r2SCAN shifted to the HSE06 gap gives Dy2Mo3O10(SeO3)2·H2O in P2_1/m, no. 11 a refractive index at 589 nm in a direction 4° from the a axis of 2.06, a nb(589 nm) of 2.17 and a n (λ = 589 nm, E nearly ⊥ ab) of 2.20.

r2SCAN predicts that Ca2NiRh3 in R-3m has a bulk elastic modulus of 129 GPa.